Computed values

| Crystal | Space group | System | Theory | Remark | Result |
|---|---|---|---|---|---|
| Bi2Ge3Te6 | R3m | - | r2SCAN+rVV10 | may be too low, without LO-TO splitting | highest phonon frequency 188 cm-1 |
| MgSi2B12 | Pnma, no. 62 | - | r²SCAN | - | rms displacement along one axis at 0 K (Mg) 0.057 Å; rms displacement along one axis at 0 K (Si) 0.041 Å; rms displacement along one axis at 0 K (B) 0.051 Å |
| VIrGe | F-43m | - | r²SCAN | - | mean phonon frequency (V) 261 cm-1; mean phonon frequency (Ir) 145 cm-1; mean phonon frequency (Ge) 200 cm-1 |
| Rh2Sn | Pnma | - | r²SCAN | - | rms displacement at 298 K (Rh, a) 0.079 Å; rms displacement at 298 K (Rh, b) 0.075 Å; rms displacement at 298 K (Rh, c) 0.073 Å; rms displacement at 298 K (Sn, a) 0.078 Å; rms displacement at 298 K (Sn, b) 0.069 Å; rms displacement at 298 K (Sn, c) 0.071 Å |
| MgVO(AsO4) | P212121 | at 600 K | r²SCAN | - | frequency below which heat is carried in 100 nm grains (50%) 77 cm-1; frequency below which heat is carried in 100 nm grains (90%) 382 cm-1 |
| churchite-type YPO4·2H2O | - | - | r2SCAN+rVV10 | - | mean on site force constant (Y) 245 N/m; mean on site force constant (H) 247 N/m; mean on site force constant (P) 1032 N/m; mean on site force constant (O) 408 N/m |
| Ba2YAg5Se6 | C2/m | - | r2SCAN+rVV10 | without LO-TO splitting | highest zone-center phonon frequency 232 cm⁻¹ |
| YScOSe2 | P4/nmm, no. 129 | calculated at 300 K | r²SCAN | - | lattice thermal conductivity (a) 8.5 W/(m K); lattice thermal conductivity (b) 8.5 W/(m K); lattice thermal conductivity (c) 2.0 W/(m K) |